Within LDA (CP2K, on a learned potential's structure), the second configuration of the (11-23) grain boundary in ruthenium is found to have a specific resistance of 0.6466 fΩ m².